amorphous SiO2 slab bearing 4.1 OH per square nanometer of surface, band of the O-H stretch of OH bonded to Si (2 modes per cell) at the reacting site before the step O-H* + Si(nPr)(OMe)3 → O-Si(nPr)(OMe)2* + MeOH, 1.5 nm² surface cell
functional: DFT-PBEsol
remark: not checked against measurements; one small patch, and a learned potential made the glass; rough, from few k-points
in-plane IR intensity per cell (x + y): 150 km/mol

H–Si(100)(2×1) with one Si–H bond per dimer atom, band of the bend of SiH bonded to three Si (6 modes per cell) at the reacting site before the step Si-H* + Si(nPr)Cl3 → Si-Si(nPr)Cl2* + HCl, 1.2 nm² surface cell
functional: rev-vdW-DF2
remark: not checked against measurements
IIR per cell (E ⊥ surface): 0.7 km/mol